crystal; space group; case; theory; result
LiSi2Sb3; Imm2; -; DFT (r2SCAN); "density 4.245 g/cm³; mean distance to the nearest neighbour 2.578 Å; lattice constant a 4.193 Å; lattice constant b 12.81 Å; lattice constant c 6.242 Å; mean distance from the Sb site to its 4 nearest neighbours 2.630 Å"
Y2Ir2In; Immm; -3% (100) biaxial strain; optB88-vdW; density of states within about 0.2 eV of the Fermi level 0.692 states/eV per atom